[SCAN] La4Ge3 (I-43d, #220), Bi_Ge defect, 1 of 12 replaced (remark: doubtful): DOS within ~0.4 eV of E_F = 0.545 states/eV per atom
[r²SCAN+D3(BJ)-ATM] TiIrSi (Pnma, #62) (remark: doubtful: the average over energy may be far from the value at the Fermi level itself, and can even change the other way): DOS within ~0.4 eV of E_F = 0.604 states/eV per atom
[PBEsol] Ba5Al5P (P-6m2), neutral Ba vacancy (9-fold site), 44-atom cell: DOS within ~0.4 eV of E_F = 0.387 states/eV per atom
[r2SCAN] Ca3Au4Sn (R-3m, #166), neutral V_Ca defect (8-fold site), supercell of 32 atoms: DOS within ~0.4 eV of E_F = 0.355 states/eV per atom
[vdW-DF-cx] Mg2Pt9Sn (P4/mmm, #123), neutral V_Pt defect (site 1 of 4), supercell of 24 atoms: DOS within ~0.4 eV of E_F = 0.706 states/eV per atom
[LDA] U2Co2Al (P4/mbm, #127), Mn_Co defect, 1 of 12 replaced: DOS within ~0.4 eV of E_F = 1.952 states/eV per atom
[vdW-DF-cx] Ta2Se (P4/nmm, #129): DOS within ~0.4 eV of E_F = 0.578 states/eV per atom
[r2SCAN] NiCu2Al2 (R3m, #160), In_Al defect (next to 6 Al and 6 Cu), 1 of 14 replaced: DOS within ~0.4 eV of E_F = 0.473 states/eV per atom
[HSE06] Ti4AgIn3 (I4/mmm, #139), neutral In_Ti defect, supercell of 32 atoms: DOS within ~0.4 eV of E_F = 0.670 states/eV per atom
[PBEsol] TiIr4Zn2Ga (P4/mmm), Nb substituting for Ti, 1 in 4: DOS within ~0.4 eV of E_F = 0.187 states/eV per atom
[HSEsol] TaSn2S4Se2 (P1, #1), neutral V_Sn defect (next to 3 S and 3 Se), supercell of 36 atoms: DOS within ~0.4 eV of E_F = 0.036 states/eV per atom
[PBEsol] Ta3Nb3As2P4 (Imm2, #44), neutral Nb_Ta defect (next to 6 P), supercell of 48 atoms: DOS within ~0.4 eV of E_F = 0.213 states/eV per atom
[AM05] Ti3TaAl2N2 (P3m1, #156): DOS within ~0.4 eV of E_F = 0.426 states/eV per atom
[HSE06] Y8C3N (R-3m), neutral N-on-C antisite, 24-atom cell: DOS within ~0.4 eV of E_F = 0.491 states/eV per atom
[PBEsol] Mn2CrCo6Ge3 (C2/m, #12): DOS within ~0.4 eV of E_F = 0.593 states/eV per atom, spin polarization ratio near the Fermi energy = 59.12 %, largest single-site spin moment (m_max) = 2.893 Bohr magnetons, MnCo2Ge–CrCo2Ge mixing energy (P4/mmm endmembers as reference) = 4.187 meV/atom
[r2SCAN] WV2O6 (P42/mnm), Cr substituting for W, 1 in 4: DOS within ~0.4 eV of E_F = 0.329 states/eV per atom, spin polarization ratio near the Fermi energy = 99.10 %, total spin magnetic moment of the cell = 16 Bohr magnetons, largest single-site spin moment (m_max) = 2.481 Bohr magnetons
[PBEsol] Y3Ag2Al7 (C2/m, #12), Cd_Al defect (6-fold site), 1 of 21 replaced: DOS within ~0.4 eV of E_F = 0.400 states/eV per atom
[PBEsol] Ti3Nb2C2N3 (I4/mmm, #139): DOS within ~0.4 eV of E_F = 0.378 states/eV per atom
[r²SCAN+rVV10] CrNi6Sn (P4/mmm, #123), Ti_Cr defect, 1 of 4 replaced: DOS within ~0.4 eV of E_F = 0.930 states/eV per atom, spin polarization ratio near the Fermi energy = 32.33 %, total spin magnetic moment of the cell = 6.719 Bohr magnetons, largest single-site spin moment (m_max) = 2.472 Bohr magnetons
[r²SCAN+SOC] Si8C7Ge (Pmm2, #25), neutral V_Si defect (site 3 of 6), supercell of 64 atoms: DOS within ~0.4 eV of E_F = 0.133 states/eV per atom
[SG4] Ag4Zn8Ga (Pmm2, #25), Cd_Ag defect (site 3 of 4), 25% Cd-doped: DOS within ~0.4 eV of E_F = 0.269 states/eV per atom
[LDA] TaMoS4 (R3m, #160), Bi_Ta defect, 1 of 4 replaced: DOS within ~0.4 eV of E_F = 0.229 states/eV per atom
[HSE06] HfZrGe2As2 (P4mm, #99), neutral V_As defect (9-fold site), supercell of 24 atoms: DOS within ~0.4 eV of E_F = 0.309 states/eV per atom
[HISS] TaSi2 (P3_112, #151), Ir_Si defect, 1 of 18 replaced: DOS within ~0.4 eV of E_F = 0.267 states/eV per atom